Calculated properties

1. near-interface Ge dangling bond with three Ge back-bonds at GeO2/Ge(001), 1.5 Å into the Ge from interface 2, total charge +1, reaction: Ge-H → bare Ge + H in a nearby bond: r2SCAN + harmonic transition-state theory (remark: one path at one site in one model; more than one step, with one saddle converged; a carrier stays in the bands, so the reacting atoms have another charge; only H's modes are counted; no tunnelling; not checked against measurements) forward kinetic isotope effect, kH/kD, at 125 °C 2.0, forward kinetic isotope effect, kH/kD, at 400 °C 1.6
2. the aqueous oxidation of the Si-Si bond of SiH(SiH3)(OH)-SiH3 (a cluster model of silicon) by HO2⁻, 3 further explicit waters, etchant at 1 mol/L, multistep oxidation: LC-ωPBE-D3(BJ)/SMD//B3LYP-D4 (remark: this method missed its lab check) maximum Gibbs energy rise from the reactants or any minimum to a later transition state at 25 °C 51.6 kJ/mol, log10 of the reaction rate per bond in 1/s from the Eyring equation at 25 °C with 1 M etchant 3.8
3. a-InGaZnO4 at a low density of 4.75 g/cm³, O atom (bonded to 1 In, 1 Ga and 1 Zn; to 2 In and 1 Ga without the defect; 3.34 Å from the defect) at an O vacancy (charge 0; the missing O was bonded to 3 In and 1 Ga; nearest metals In at 1.6 Å, In at 2.2 Å, In at 2.5 Å, Ga at 2.6 Å and Zn at 3.4 Å): r²SCAN (remark: not checked against measurements; a learned potential made the glass; with the core hole its sign may differ) initial-state oxygen 1s core-electron binding energy minus its mean value in the film without defects -0.16 eV, ΔEB(O 1s, initial state) with respect to the same site in the defect-free cell -0.31 eV
4. parallel bilayer of H-WTe2 on H-MoTe2 with its upper layer shifted 7/12 of the cell's long diagonal from AbA AbA stacking, sites lettered from the bottom, anions in capitals, strained to a common lattice, AbA BcB is at 1/3: r2SCAN+rVV10 (remark: not checked against measurements) ΔE_tot w.r.t. AbA BcB stacking 8.75 meV per unit cell, vdW gap d_vdW (atomic plane to atomic plane) 3.650 Å, electrostatic potential jump from the vacuum below to the vacuum above 66.2 mV
5. Fe grown pseudomorphically on Re(0001): RPBE (remark: the same calculation in r2SCAN+rVV10 missed its lab check on wetting) per-atom energy of deposited monolayer 1 relative to the unstrained bulk metal (negative if the film wets the substrate) 0.18 eV, formation energy per atom of monolayer 2 relative to the unstrained bulk metal -0.01 eV, formation energy per atom of monolayer 3 relative to the unstrained bulk metal 0.22 eV, formation energy of the first monolayer per unit area, from the bulk metal and the bare substrate 0.43 J/m², adsorption energy per atom of the first monolayer, free-atom reference (positive = exothermic) 4.09 eV, first-monolayer subsurface energy relative to the surface overlayer, per atom (negative if burial is favoured) 0.27 eV
6. SiCl2 on α-quartz SiO2(0001) with 9.7 geminal silanols per nm², non-dissociative adsorption, θ = 0.70 nm⁻²: HSE06-D3//r2SCAN+rVV10 (remark: the same calculation in r2SCAN+rVV10 missed its lab check) binding energy to the surface (negative if bound) -0.85 eV
7. polar orthorhombic (Pca21) Hf0.5Zr0.5O2 with Ba on 3.12% of the cation sites and compensating vacancies on 1.56% of the O sites, (111) film, +3% epitaxial strain, one Zr16Hf15BaO63 SQS supercell: r2SCAN+rVV10 cell volume normalized per cation site 34.99 Å^3, mean displacement of the anions along the polar axis from the cubic fluorite positions 0.249 Å, average biaxial film stress σf (compressive negative) 8.2 GPa
8. substitutional B on the Ti site in amorphous TiN, site-averaged: RPBE on r2SCAN geometries (remark: not checked against measurements; a learned potential made the glass; sites were chosen for an easy hop of the host's atom) migration energy for exchange with a neighbouring Ti vacancy 1.05 eV